Relaxed structures from a DFT study of the recoil ejection of Cl from the surface of initially bare Pt(111), then modified (added Cl: 1.2 per nm²)

They can include metastable forms, forms that only their symmetry keeps from distorting, and reference structures, such as a clean host or a free molecule. Many lattices were held, and may come from another functional. Learned potentials proposed many of the starting structures, and made any amorphous part.

A slab (1 Cl and 60 Pt atoms, net moment 20 μB), relaxed in r2SCAN with the first 24 atoms held:
61
Lattice="9.615 0 0 -4.8075 8.3268 0 0 0 24.8" pbc="T T F"
Pt 3.205 0 2
Pt 8.012 0 2
Pt 0.801 1.388 2
Pt 5.609 1.388 2
Pt -1.603 2.776 2
Pt 3.205 2.776 2
Pt 0.801 4.163 2
Pt 5.609 4.163 2
Pt -1.603 5.551 2
Pt 3.205 5.551 2
Pt -4.006 6.939 2
Pt 0.801 6.939 2
Pt 1.603 0 4.266
Pt 6.41 0 4.266
Pt -0.801 1.388 4.266
Pt 4.006 1.388 4.266
Pt 1.603 2.776 4.266
Pt 6.41 2.776 4.266
Pt -0.801 4.163 4.266
Pt 4.006 4.163 4.266
Pt -3.205 5.551 4.266
Pt 1.603 5.551 4.266
Pt -0.801 6.939 4.266
Pt 4.006 6.939 4.266
Pt 2.394 1.374 6.537
Pt 7.203 1.381 6.538
Pt -0.008 2.764 6.536
Pt 4.805 2.766 6.538
Pt 2.408 4.135 6.548
Pt -2.399 4.173 6.549
Pt -0.003 5.537 6.54
Pt 4.801 5.539 6.536
Pt -2.415 6.93 6.54
Pt 2.396 6.924 6.536
Pt -0.007 8.315 6.539
Pt 4.78 8.317 6.548
Pt 0.787 1.371 8.796
Pt 5.597 1.369 8.81
Pt 8.005 2.767 8.798
Pt 0.798 4.143 8.798
Pt 5.604 4.153 8.798
Pt 3.196 5.532 8.796
Pt 0.79 6.925 8.81
Pt 5.592 6.926 8.798
Pt -1.611 8.311 8.81
Pt 3.211 2.738 8.856
Pt -1.599 5.559 8.857
Pt 3.168 8.314 8.856
Pt 1.573 0.006 11.097
Pt -0.769 1.403 11.125
Pt 3.948 1.475 11.125
Pt 1.57 2.792 11.128
Pt 6.421 2.796 11.085
Pt -0.797 4.128 11.126
Pt 4.002 4.199 11.126
Pt 1.621 5.529 11.097
Pt 6.376 5.538 11.126
Pt -0.858 6.842 11.126
Pt 4.036 6.92 11.128
Pt 1.706 8.321 11.125
Cl 4.807 -0.001 12.908
